Task: estimate the optB88-vdW result for a (100) slab of HfSnO$_{4}$ in Cmmm, orthorhombic (6.8 Å film).
Answer: E$_{vac}$ − E$_{VBM}$ 7.99 eV

Task: estimate the PBE+D3(BJ) result for an atomically thin sheet of NbWS$_{4}$ in Pm, monoclinic (1 layer).
Answer: E$_{vac}$ − E$_{VBM}$ 5.81 eV

As measured, AlAs (F-43m) has an ionisation energy of 6 eV.
Task: estimate the r2SCAN result for a (001) slab of SC16 aluminium arsenide (10.4 Å film).
Answer: E$_{vac}$ − E$_{VBM}$ 5.70 eV

Q: What does HSE06@PBE give for the (001) surface of diamond cubic Si in Fd-3m (5.4 Å film, hydrogen-capped)?
A: The E$_{vac}$ − E$_{VBM}$ is 5.80 eV.

Task: estimate the PBE result for a (100) slab of orthorhombic magnesium silicon nitride (10.6 Å film).
Answer: E$_{vac}$ − E$_{VBM}$ 4.76 eV

Q: What does PBE give for a (10$\bar{1}$0) slab of SrMg$_{2}$FeH$_{8}$ in P$\bar{3}$m1, trigonal (7.8 Å film) (remark: doubtful)?
A: The E$_{vac}$ − E$_{VBM}$ is 3.99 eV.

Q: What does PBEsol give for a (0001) slab of InGaO$_{3}$ in R$\bar{3}$, rhombohedral (4.7 Å film)?
A: The E$_{vac}$ − E$_{VBM}$ is 5.34 eV.

In experiments on the (110) surface of InP (F-43m), the ionisation energy is 5.68 eV (single crystal, (110) face, photoelectric threshold).
Task: estimate the PBEsol result for the (110) surface of zinc-blende InP in F-43m (10.4 Å film).
Answer: E$_{vac}$ − E$_{VBM}$ 5.19 eV

Q: What does PBEsol give for a (010) slab of SnGeO$_{4}$ in Cmmm, orthorhombic (6.6 Å film)?
A: The E$_{vac}$ − E$_{VBM}$ is 7.74 eV.

Q: What does vdW-DF-cx give for an atomically thin sheet of HfTiN$_{2}$Cl$_{2}$ in P2$_{1}$/m, monoclinic (1 layer)?
A: The E$_{vac}$ − E$_{VBM}$ is 6.41 eV.

Q: What does PBEsol give for a (010) slab of indium monoiodide in Cmcm, orthorhombic (12.4 Å film)?
A: The E$_{vac}$ − E$_{VBM}$ is 4.55 eV.

As measured, CdS (P63mc) has an ionisation energy of 7.21 eV.
Q: What does PBEsol give for a (10$\bar{1}$0) slab of greenockite (cadmium(II) sulfide) (10.7 Å film)?
A: The E$_{vac}$ − E$_{VBM}$ is 5.93 eV.